DFT results

TePCl (P3m1, trigonal) / r²SCAN+D3(BJ) / m<sub>e</sub>*: 0.22 m₀